DFT results

Q: What does RPBE//r²SCAN+rVV10 give for the reaction Si3H8(g) → SiH(SiH3)2* + H* (dissociative adsorption) at neighbouring atoms of two dimers in one row (bare Si and bare Si) on clean Si(001)-(2×1) (periodic surface cell, 2.36 nm²) (remark: not checked against measurements)?
A: The adsorption energy before reaction, E(adsorbed) − E(separated) is 0.14 eV.